PtNiGeSi [P21], -2.25% uniaxial strain along [100] by PET-OMat-S (machine-learned potential) -> energy relative to the unstrained cell 2.176 meV/atom, uniaxial stress, positive in tension -2.091 GPa
LaLuO3 [P3m1], +1.5% biaxial strain in the (0001) plane by MACE-MPA-0 (machine-learned potential) -> energy relative to the unstrained cell 4.241 meV/atom, mean in-plane stress, positive in tension 3.038 GPa
TiMo2SnS8 [C2/m], +1.5% uniaxial strain along [100] by MACE-MPA-0 (machine-learned potential) -> energy relative to the unstrained cell 1.023 meV/atom, uniaxial stress, positive in tension 1.068 GPa
ordered Hf0.5Zr0.5Se2 [R-3m], +1% biaxial strain in the (0001) plane by DFT (PBE) (remark: doubtful: it includes the strain energy of another functional's geometry) -> energy relative to the unstrained cell -5.016 meV/atom
Mo2S3Se [Pmn21], -1.5% biaxial strain in the (010) plane by PBE+D3(BJ) -> energy relative to the unstrained cell 7.274 meV/atom, mean in-plane stress, positive in tension -4.225 GPa
TaNbV2N4 [Pmm2], +1% biaxial strain in the (001) plane by DFT (PBEsol) -> energy relative to the unstrained cell 4.452 meV/atom, mean in-plane stress, positive in tension 7.681 GPa
MoSe2, 2D form, +3% biaxial strain in its plane by DFT (PBEsol) -> energy relative to the unstrained cell 22.60 meV/atom, mean in-plane stress, positive in tension 3.844 N/m
HfMoN2 [P-6], +2% uniaxial strain along [0001] by MACE-MPA-0 (machine-learned potential) -> energy relative to the unstrained cell 3.366 meV/atom, uniaxial stress, positive in tension 4.505 GPa
ZrS2 [P-3m1], -0.75% biaxial strain in the (0001) plane by DFT (r2SCAN) (remark: doubtful: it includes the strain energy of another functional's geometry) -> energy relative to the unstrained cell 7.475 meV/atom
ordered AlP0.2As0.8 [R3m], +3% biaxial strain in the (0001) plane by DFT (PBE) -> energy relative to the unstrained cell 19.10 meV/atom, mean in-plane stress, positive in tension 4.271 GPa
hexagonal Mg2Ni, +1% biaxial strain in the (11-20) plane by EAM (force field) (remark: doubtful: it relaxed to a cell whose proportions differ from the given one's by over 8%) -> energy relative to the unstrained cell 0.882 meV/atom, mean in-plane stress, positive in tension 0.711 GPa
InGaAlSb3 [P3m1], +1% biaxial strain in the (0001) plane by PET-OMat-S (machine-learned potential) -> energy relative to the unstrained cell 1.807 meV/atom, mean in-plane stress, positive in tension 0.894 GPa
GaAl3P3As [R3m], +2% uniaxial strain along [0001] by GFN1-xTB (tight binding) -> energy relative to the unstrained cell 3.096 meV/atom, uniaxial stress, positive in tension 2.263 GPa
ordered Bi2S1.5Te1.5 [R3m], +2% uniaxial strain along [1-100], other dimensions held by PET-MAD-S 1.6+D3(BJ) (machine-learned potential) -> energy relative to the unstrained cell 2.821 meV/atom, uniaxial stress, positive in tension 1.479 GPa
Pt2CuIn [P4/mmm], +1% uniaxial strain along [100] by PET-OMat-S (machine-learned potential) -> energy relative to the unstrained cell 0.791 meV/atom, uniaxial stress, positive in tension 1.496 GPa
parascandolaite (KMgF3), -1% biaxial strain in the (110) plane by DFT (PBE) -> energy relative to the unstrained cell 1.556 meV/atom, mean in-plane stress, positive in tension -1.480 GPa